Computed values

Si dangling bond (backed by three O) with Al in place of the Si near the interface of SiO2 on Si0.75Ge0.25(110) strained to Si, 4.3 Å from interface 2 on the amorphous SiO2 side by r2SCAN meta-GGA (remark: one site in one model; shallow levels aren't counted) -> thermodynamically stable charge state for all Fermi levels in the Si0.75Ge0.25 gap 0.00 e
amorphous InGaZnO_x (In/Ga/Zn molar ratio 4/1/1), Ga atom (bonded to 4 O at 1.80 to 1.96 Å), sample 6, generated by quenching, no defect introduced by r2SCAN with semicore states (remark: such values missed their lab check; a learned potential made the glass) -> ⁷¹Ga quadrupolar coupling constant C_Q 29.5 MHz
one hydrogen atom introduced into the amorphous Cu60Zr40 structure, before zero-point correction, for one supercell, atom in its lowest-energy position 2.03 Å, 2.05 Å, 2.10 Å and 2.10 Å from four nearby Zr atoms by RPBE on rescaled r2SCAN geometries (remark: the same calculation in r2SCAN missed its lab check on diffusion barriers; a learned potential made the glass) -> E_sol (most stable site, per atom, vs. H2 gas) -0.65 eV
amorphous InGaZnO_x (In/Ga/Zn molar ratio 2/1/3), O atom (bonded to 1 In, 1 Ga and 2 Zn; 2.65 Å from the defect) at an O vacancy holding one H (charge -1; as H on metal; the missing O was bonded to 1 In and 3 Zn; nearest metals In at 1.6 Å, Zn at 2.0 Å, Zn at 2.0 Å, Zn at 2.2 Å and Zn at 3.1 Å) by r2SCAN meta-GGA (remark: not checked against measurements; a learned potential made the glass; it may ionize in a larger cell; metals trap two of the electrons, and in HSE06 such forms are almost never as stable as charge +1; without the cell's charged background, about 0.2 eV higher per unit of positive charge; with the core hole its sign may differ) -> O 1s XPS binding energy shift (initial-state approximation) referenced to the mean of all O sites in the defect-free film -0.07 eV, initial-state oxygen 1s core-electron binding energy minus that of the same atom without the defect -0.18 eV
F_O in amorphous In-Ga-Zn-O (In:Ga:Zn = 1:3:6), in place of an O atom that was bonded to four Zn atoms at 1.93, 1.98, 2.00 and 2.11 Å by DD-PBE0 (remark: a learned potential made the glass; not checked against measurements; one site in one model) -> Fermi level, counted upwards from the conduction band minimum, at which the ion takes two electrons and parts into a neutral O vacancy and a distant ion (charge +1) 0.06 eV
AlGaSSe2 monolayer (α-In2Se3 type, Se-Al-S-Ga-Se bottom to top), polar AbBaC form on its own relaxed cell, reference the polar form with the fourfold metal on the bottom side by DFT-LDA (remark: not checked against measurements) -> energy relative to the polar form 3.84 meV per 5-atom cell
elementary reaction Rh(acac)3(ads) → Rh(CH3C(O)CHC(CH2)O)(acac)2(ads) + H(ads) on the Rh(100) surface, acac: acetylacetonate by RPBE//rev-vdW-DF2 (remark: the reactant is unbound in this method, so this means little) -> activation energy (E_a) relative to the adsorbed reactant state 0.47 eV
copper dialuminide [#140], Ti-N pair (Ti on Al's site and interstitial N), modelled in a 96-site supercell of the θ phase by PBEsol on rescaled r2SCAN geometries (remark: not checked against measurements; may not be converged with the k-mesh) -> E_b of the most stable configuration found (E_b > 0 for attraction) 0.099 eV
five-coordinate site of ScF3(100), reaction Sc(CF3COO)3* → Sc vacancy + Sc(CF3COO)3(g) at a top Sc atom (originally bonded to 5 F), surface unit cell of 1.62 nm² by rev-vdW-DF2//r2SCAN+rVV10 (remark: not checked against measurements; a state may be metastable; includes a rearrangement of the surface; the vacancy's form may be peculiar to r2SCAN+rVV10) -> E_des(etch product) 5.33 eV
RhAl [Pm-3m], dissolved Ta, rich limits set by the pure elements or spontaneous vacancies, ignoring other compounds by PBEsol on r2SCAN geometries (remark: the same calculation in r2SCAN missed its lab check; this route is in doubt) -> Rh-rich equilibrium activation enthalpy of diffusion via V_Rh, with its most stable site as the zero of energy 9.08 eV, Al-rich equilibrium activation enthalpy of diffusion via V_Rh, with its most stable site as the zero of energy 3.46 eV
o-hafnia [#29], W on the Hf site, charge -3, spin 1/2, about C1 symmetry, nucleus: Hf with 7 O at 2.05 to 2.25 Å, 3.62 Å from the atom with the most spin by r2SCAN on HSE06 geometries (remark: hardly checked against measurements for such a metal; the electron may be partly the host's own; the isotropic part lacks core polarization) -> isotropic component of the ¹⁷⁷Hf hyperfine tensor 10.3 MHz, ¹⁷⁷Hf anisotropic hyperfine parameter b (A∥ = a + 2b) 0.31 MHz
an α-In2Se3-type monolayer of Al2SeTe2 (Te-Al-Se-Al-Te from the bottom), relaxed from a polar start, fourfold metal below and sixfold above by r2SCAN+rVV10 -> lattice parameter a 4.012 angstrom
gas-phase proton-transfer reaction HfCl3F + HF → HfCl2F2 + HCl by transition-state theory with Eckart tunneling on PBE0-D3(BJ)//ωB97X-D3(BJ) (remark: the same calculation in ωB97M-V missed its lab check on rates) -> log10 of the bimolecular rate constant in cm³/(molecule·s) at 100 °C (high-pressure limit) -12.4, log10 of the bimolecular rate constant in cm³/(molecule·s) at 200 °C (high-pressure limit) -12.6, log10 of the bimolecular rate constant in cm³/(molecule·s) at 300 °C (high-pressure limit) -12.6, log10 of the bimolecular rate constant in cm³/(molecule·s) at 400 °C (high-pressure limit) -12.6
a single Pd adatom on bare monoclinic ZrO2(-111) by DFT (PBEsol) (remark: the same calculation in r2SCAN+rVV10 missed its lab check on metal adatoms) -> adsorption energy relative to the free atom (negative = bound) -2.344 eV
p(2×2)-O/Ir(111) (0.25 ML, fcc hollow), F atom (bonded to S; F-S 1.57 Å; one of 2 alike) of intact adsorbed SF4, coverage = 0.98/nm2 by r2SCAN ΔSCF on r2SCAN+rVV10 geometries (remark: its lab check passed, but had no case like this; at best metastable, as a reacted form is lower) -> F 1s BE (vs. E_F, one-point calibration to experiment) 686.24 eV
Br-modified Ge(100) (1.6 Br atoms/nm² added to the clean p(2×2) buckled-dimer surface), recoil ejection of GeBr from the surface, entire GeBr fragment knocked perpendicularly away from the surface, initially held by 3 Ge–Ge bonds with its Ge atom 2.18 Å lower than the highest atom, lateral cell area 1.28 nm², 0 K by RPBE on r2SCAN geometries (remark: the same calculation in r2SCAN missed its lab check on differences between elements' cohesive energies) -> energy to remove a neutral GeBr fragment to infinity without any relaxation 3.55 eV